At the ωB97X level, Bi2Li2SSe (#6) (remark: doubtful: it includes the strain energy of another functional's geometry) shows an E_mix (ref. LiBiS and LiBiSe, both P21/m) of 3.177 meV/atom.